Calculated properties

* CH2CCHC(CH2)OH adsorbed on Sc/Si-terminated ScSi(010) (axes c < a < b): optB88-vdW//rev-vdW-DF2 (remark: the same calculation in rev-vdW-DF2 missed its lab check on binding energies) ΔG_ads (harmonic approximation, 200 °C, 10 Pa) -1.71 eV, ΔG_ads (harmonic approximation, 300 °C, 10 Pa) -1.42 eV, ΔG_ads (harmonic approximation, 400 °C, 10 Pa) -1.13 eV
* MoCl₄ adsorbed on the Mo (110) facet: optB88-vdW//rev-vdW-DF2 (remark: the same calculation in rev-vdW-DF2 missed its lab check on binding energies; some starts fell apart, so it may be short-lived) ΔG_ads (harmonic approximation, 200 °C, 10 Pa) -4.20 eV, ΔG_ads (harmonic approximation, 300 °C, 10 Pa) -3.91 eV, ΔG_ads (harmonic approximation, 400 °C, 10 Pa) -3.63 eV
* cyclic fragment cyclo[CH(SiI₃)CHCHCHCH] on the Si-terminated PtSi(011) slab (cell axes b < a < c): optB88-vdW//rev-vdW-DF2 (remark: the same calculation in rev-vdW-DF2 missed its lab check on binding energies) ΔG_ads (harmonic approximation, 200 °C, 10 Pa) -0.81 eV, ΔG_ads (harmonic approximation, 300 °C, 10 Pa) -0.48 eV, ΔG_ads (harmonic approximation, 400 °C, 10 Pa) -0.15 eV
* Al(CH₃)Cl₂ adsorbed on the Ni (111) facet: r2SCAN+rVV10//rev-vdW-DF2 (remark: the same calculation in rev-vdW-DF2 missed its lab check on binding energies; a bond is so stretched that an adsorbate may be little more than its pieces; some starts fell apart, so it may be short-lived) ΔG_ads (harmonic approximation, 200 °C, 10 Pa) -0.90 eV, ΔG_ads (harmonic approximation, 300 °C, 10 Pa) -0.65 eV, ΔG_ads (harmonic approximation, 400 °C, 10 Pa) -0.40 eV
* SiCl₃I on Co/Si-terminated CoSi(100): r2SCAN+rVV10//rev-vdW-DF2 (remark: the same calculation in rev-vdW-DF2 missed its lab check on binding energies; the slab's lower magnetic state isn't used) ΔG_ads (harmonic approximation, 200 °C, 10 Pa) 0.14 eV, ΔG_ads (harmonic approximation, 300 °C, 10 Pa) 0.40 eV, ΔG_ads (harmonic approximation, 400 °C, 10 Pa) 0.65 eV
* CH3Cl adsorbed on Si-terminated hexagonal MoSi2(10-11): rev-vdW-DF2 (remark: this method missed its lab check on binding energies) ΔG_ads (harmonic approximation, 200 °C, 10 Pa) 0.66 eV, ΔG_ads (harmonic approximation, 300 °C, 10 Pa) 0.86 eV, ΔG_ads (harmonic approximation, 400 °C, 10 Pa) 1.05 eV
* CH3NCCH2 adsorbed on Si-terminated IrSi(011) (axes b < a < c): r2SCAN+rVV10//rev-vdW-DF2 (remark: the same calculation in rev-vdW-DF2 missed its lab check on binding energies) ΔG_ads (harmonic approximation, 200 °C, 10 Pa) -1.59 eV, ΔG_ads (harmonic approximation, 300 °C, 10 Pa) -1.29 eV, ΔG_ads (harmonic approximation, 400 °C, 10 Pa) -0.99 eV
* ZnF₂ adsorbed on the Ir (111) facet: RPBE//rev-vdW-DF2 (remark: the same calculation in rev-vdW-DF2 missed its lab check on binding energies) ΔG_ads (harmonic approximation, 200 °C, 10 Pa) 0.38 eV, ΔG_ads (harmonic approximation, 300 °C, 10 Pa) 0.59 eV, ΔG_ads (harmonic approximation, 400 °C, 10 Pa) 0.80 eV
* CHCCHCO adsorbed on Ru(10-11): RPBE//rev-vdW-DF2 (remark: the same calculation in rev-vdW-DF2 missed its lab check on binding energies) ΔG_ads (harmonic approximation, 200 °C, 10 Pa) -2.02 eV, ΔG_ads (harmonic approximation, 300 °C, 10 Pa) -1.69 eV, ΔG_ads (harmonic approximation, 400 °C, 10 Pa) -1.37 eV
* HCHO on Si-terminated MnP-type RhSi(011), axes b < a < c: rev-vdW-DF2 (remark: this method missed its lab check on binding energies) ΔG_ads (harmonic approximation, 200 °C, 10 Pa) -0.31 eV, ΔG_ads (harmonic approximation, 300 °C, 10 Pa) -0.05 eV, ΔG_ads (harmonic approximation, 400 °C, 10 Pa) 0.21 eV
* CH₃CH(CH₃)NCHCHNC(CH₂)CH₃ on Al/Ni-terminated NiAl(110): r2SCAN+rVV10//rev-vdW-DF2 (remark: the same calculation in rev-vdW-DF2 missed its lab check on binding energies) ΔG_ads (harmonic approximation, 200 °C, 10 Pa) -1.41 eV, ΔG_ads (harmonic approximation, 300 °C, 10 Pa) -1.06 eV, ΔG_ads (harmonic approximation, 400 °C, 10 Pa) -0.72 eV
* HI adsorbed on Rh(111): RPBE//rev-vdW-DF2 (remark: the same calculation in rev-vdW-DF2 missed its lab check on binding energies; some starts fell apart, so it may be short-lived) ΔG_ads (harmonic approximation, 200 °C, 10 Pa) 0.88 eV, ΔG_ads (harmonic approximation, 300 °C, 10 Pa) 1.09 eV, ΔG_ads (harmonic approximation, 400 °C, 10 Pa) 1.29 eV
* CH₃I on Al/Co-terminated CoAl(110): r2SCAN+rVV10//rev-vdW-DF2 (remark: the same calculation in rev-vdW-DF2 missed its lab check on binding energies; the slab's lower magnetic state isn't used) ΔG_ads (harmonic approximation, 200 °C, 10 Pa) -0.10 eV, ΔG_ads (harmonic approximation, 300 °C, 10 Pa) 0.13 eV, ΔG_ads (harmonic approximation, 400 °C, 10 Pa) 0.35 eV
* CH₃C(O)CHCCH₂(ads) on NiSi₂(111) with Si termination: r2SCAN+rVV10//rev-vdW-DF2 (remark: the same calculation in rev-vdW-DF2 missed its lab check on binding energies) ΔG_ads (harmonic approximation, 200 °C, 10 Pa) -1.59 eV, ΔG_ads (harmonic approximation, 300 °C, 10 Pa) -1.26 eV, ΔG_ads (harmonic approximation, 400 °C, 10 Pa) -0.94 eV
* CH₃CH(CH₃)OH adsorbed on the (131) surface of C54-phase TiSi₂ with mixed Si/Ti termination (lattice parameters a < b < c): optB88-vdW//rev-vdW-DF2 (remark: the same calculation in rev-vdW-DF2 missed its lab check on binding energies) ΔG_ads (harmonic approximation, 200 °C, 10 Pa) -0.32 eV, ΔG_ads (harmonic approximation, 300 °C, 10 Pa) -0.07 eV, ΔG_ads (harmonic approximation, 400 °C, 10 Pa) 0.17 eV
* SiH₂F₂(ads) on CoSi₂(111) with Si termination: r2SCAN+rVV10//rev-vdW-DF2 (remark: the same calculation in rev-vdW-DF2 missed its lab check on binding energies) ΔG_ads (harmonic approximation, 200 °C, 10 Pa) 0.85 eV, ΔG_ads (harmonic approximation, 300 °C, 10 Pa) 1.06 eV, ΔG_ads (harmonic approximation, 400 °C, 10 Pa) 1.27 eV
* Al(N(CH3)2)2(Me-amd) adsorbed on Al/Sc-terminated Al3Sc(111), Me-amd: N,N'-dimethylacetamidinate: r2SCAN+rVV10//rev-vdW-DF2 (remark: the same calculation in rev-vdW-DF2 missed its lab check on binding energies) ΔG_ads (harmonic approximation, 200 °C, 10 Pa) -0.20 eV, ΔG_ads (harmonic approximation, 300 °C, 10 Pa) 0.14 eV, ΔG_ads (harmonic approximation, 400 °C, 10 Pa) 0.49 eV
* AlH₂F(ads) on Al₃Ta(110) with Al termination: rev-vdW-DF2 (remark: this method missed its lab check on binding energies) ΔG_ads (harmonic approximation, 200 °C, 10 Pa) -0.73 eV, ΔG_ads (harmonic approximation, 300 °C, 10 Pa) -0.47 eV, ΔG_ads (harmonic approximation, 400 °C, 10 Pa) -0.21 eV
* C₂H₄ adsorbed on the W (110) facet: optB88-vdW//rev-vdW-DF2 (remark: the same calculation in rev-vdW-DF2 missed its lab check on binding energies) ΔG_ads (harmonic approximation, 200 °C, 10 Pa) -0.51 eV, ΔG_ads (harmonic approximation, 300 °C, 10 Pa) -0.25 eV, ΔG_ads (harmonic approximation, 400 °C, 10 Pa) 0.00 eV
* CH3Cl adsorbed on Si-terminated ZrSi2(021) (axes c < a < b): rev-vdW-DF2 (remark: this method missed its lab check on binding energies) ΔG_ads (harmonic approximation, 200 °C, 10 Pa) 0.65 eV, ΔG_ads (harmonic approximation, 300 °C, 10 Pa) 0.87 eV, ΔG_ads (harmonic approximation, 400 °C, 10 Pa) 1.08 eV
* AlH(CH3)F adsorbed on Al/Rh-terminated RhAl(110): RPBE//rev-vdW-DF2 (remark: the same calculation in rev-vdW-DF2 missed its lab check on binding energies) ΔG_ads (harmonic approximation, 200 °C, 10 Pa) -0.71 eV, ΔG_ads (harmonic approximation, 300 °C, 10 Pa) -0.44 eV, ΔG_ads (harmonic approximation, 400 °C, 10 Pa) -0.18 eV
* Al(N(CH3)2)2(Me-amd) adsorbed on Al-terminated θ-CuAl2(001), Me-amd: N,N'-dimethylacetamidinate: optB88-vdW//rev-vdW-DF2 (remark: the same calculation in rev-vdW-DF2 missed its lab check on binding energies) ΔG_ads (harmonic approximation, 200 °C, 10 Pa) -0.72 eV, ΔG_ads (harmonic approximation, 300 °C, 10 Pa) -0.31 eV, ΔG_ads (harmonic approximation, 400 °C, 10 Pa) 0.10 eV
* O₂ adsorption on Ru/Si-terminated CsCl-type RuSi(110): r2SCAN+rVV10//rev-vdW-DF2 (remark: the same calculation in rev-vdW-DF2 missed its lab check on binding energies) ΔG_ads (harmonic approximation, 200 °C, 10 Pa) -0.34 eV, ΔG_ads (harmonic approximation, 300 °C, 10 Pa) -0.09 eV, ΔG_ads (harmonic approximation, 400 °C, 10 Pa) 0.16 eV
* CHCCHO adsorbed on the Cu (111) facet: RPBE//rev-vdW-DF2 (remark: the same calculation in rev-vdW-DF2 missed its lab check on binding energies) ΔG_ads (harmonic approximation, 200 °C, 10 Pa) 0.69 eV, ΔG_ads (harmonic approximation, 300 °C, 10 Pa) 0.97 eV, ΔG_ads (harmonic approximation, 400 °C, 10 Pa) 1.25 eV